DFT results

DFT (r2SCAN) predicts that ScIr5As in P4/mmm, #123 has a modulus of elasticity in shear of 114 GPa and a tensile modulus of 298 GPa.
DFT (r2SCAN) gives SmPtAl in Pnma, #62 a modulus of elasticity in shear of 34 GPa and a tensile modulus of 93 GPa.
DFT (r2SCAN) predicts that Ta7PtB8 in Pmmm has a modulus of elasticity in shear of 206 GPa and a tensile modulus of 502 GPa.
r2SCAN+rVV10 predicts that BiCuSI2 in P3m1 has a modulus of elasticity in shear of 11 GPa and a tensile modulus of 30 GPa.
r2SCAN+U gives Ba15BiCu8W8O48 in Pm, #6 a modulus of elasticity in shear of 57 GPa and a tensile modulus of 147 GPa.
r2SCAN+U predicts that LiGaMo4O8 in F-43m, #216 has a modulus of elasticity in shear of 45 GPa and a tensile modulus of 121 GPa.
r2SCAN+D4 predicts that AgTe in P-3m1, #164 has a modulus of elasticity in shear of 3 GPa and a tensile modulus of 10 GPa.
r2SCAN+rVV10 gives HgAl2S4 in P-42c a modulus of elasticity in shear of 21 GPa and a tensile modulus of 54 GPa.
r2SCAN+rVV10 gives SnV2I6 in P-3m1 a modulus of elasticity in shear of 11 GPa and a tensile modulus of 28 GPa.
DFT (r2SCAN) predicts that Lu2Mg3O6 in C2/m, #12 has a modulus of elasticity in shear of 79 GPa and a tensile modulus of 196 GPa.
DFT (r2SCAN) predicts that Ni24Ru3OsZn4 in Cmmm, #65 has a modulus of elasticity in shear of 104 GPa and a tensile modulus of 271 GPa.
DFT (r2SCAN) gives Ba4Al6O12Te in I-43m, #217 a modulus of elasticity in shear of 42 GPa and a tensile modulus of 109 GPa.
r2SCAN+rVV10 predicts that Al4SbAs3 in P-43m, #215 has a modulus of elasticity in shear of 41 GPa and a tensile modulus of 102 GPa.
DFT (r2SCAN) gives Ba16GdSc15O40 in Pm a modulus of elasticity in shear of 51 GPa and a tensile modulus of 133 GPa.
r2SCAN+rVV10 predicts that LiAl3As2S2 in Pmc21, #26 has a modulus of elasticity in shear of 30 GPa and a tensile modulus of 78 GPa.
DFT (r2SCAN) predicts that Hf3NbCo8 in R3m, #160 has a modulus of elasticity in shear of 87 GPa and a tensile modulus of 227 GPa.
DFT (r2SCAN) gives full-Heusler Co2MnGe a modulus of elasticity in shear of 108 GPa and a tensile modulus of 277 GPa.
DFT (r2SCAN) gives ZnBeSc(PO4)F4 in I-4m2, #119 a modulus of elasticity in shear of 53 GPa and a tensile modulus of 142 GPa.
r2SCAN+rVV10 predicts that KNbTe2 in R3m, #160 has a modulus of elasticity in shear of 31 GPa and a tensile modulus of 77 GPa.
DFT (r2SCAN) predicts that TlSmMo2O8 in P4/nnc, #126 has a modulus of elasticity in shear of 31 GPa and a tensile modulus of 79 GPa.
DFT (r2SCAN) gives CsLa18O27 in C2/m, #12 a modulus of elasticity in shear of 12 GPa and a tensile modulus of 33 GPa.
DFT (r2SCAN) gives Y7HfB16 in P6/mmm a modulus of elasticity in shear of 167 GPa and a tensile modulus of 381 GPa.
r2SCAN+rVV10 gives InCrNbO7 in P-3, #147 a modulus of elasticity in shear of 28 GPa and a tensile modulus of 71 GPa.
DFT (r2SCAN) gives Ba3O2(O2) in P63mc, #186 a modulus of elasticity in shear of 13 GPa and a tensile modulus of 35 GPa.
DFT (r2SCAN) predicts that Pt3CuAg2 in P-3m1, #164 has a modulus of elasticity in shear of 62 GPa and a tensile modulus of 169 GPa.
DFT (r2SCAN) predicts that SrCa3P2I2 in R-3m, #166 has a modulus of elasticity in shear of 22 GPa and a tensile modulus of 55 GPa.
DFT (r2SCAN) gives Cu3Fe3Ga2Se8 in P-4, #81 a modulus of elasticity in shear of 23 GPa and a tensile modulus of 62 GPa.
r2SCAN+U predicts that TiGeO4 in Pmma has a modulus of elasticity in shear of 49 GPa and a tensile modulus of 137 GPa.
DFT (r2SCAN) predicts that silicon hexaboride in R-3m, #166 has a modulus of elasticity in shear of 89 GPa and a tensile modulus of 222 GPa. Experiment gives SiB6 (phase not stated) a Young's modulus of 330 GPa.
DFT (r2SCAN) predicts that Ti4N5 in I4/m has a modulus of elasticity in shear of 169 GPa and a tensile modulus of 409 GPa.
DFT (r2SCAN) predicts that CaLaCu3Si in Cmmm, #65 has a modulus of elasticity in shear of 24 GPa and a tensile modulus of 65 GPa.
DFT (r2SCAN) gives Y4Ga2O9 in P21/c, #14 a modulus of elasticity in shear of 63 GPa and a tensile modulus of 163 GPa.